When Ga<sub>6</sub>Sb<sub>5</sub>N (space group P31m) is calculated with PET-OMAD-S (machine-learned potential), the E<sub>mix</sub> (ref. GaN and GaSb, both P63mc) is 109.2 meV per atom.